First-principles data

- CaRuGa (space group P4/nmm): r2SCAN meta-GGA calculated bandgap 0.00 eV
- Ni15CuZn4 (space group P4/mmm): r2SCAN meta-GGA calculated bandgap 0.00 eV
- AuCa$_2$SrN (space group No. 123): r2SCAN meta-GGA dip position in the reflection spectrum 560 nm, reflectivity at the bottom of the spectral dip 13 %
- RePdCl$_6$ (space group No. 12): r2SCAN+rVV10 calculated E$_g$ (direct) 0.72 eV, calculated band gap including spin-orbit coupling 0.53 eV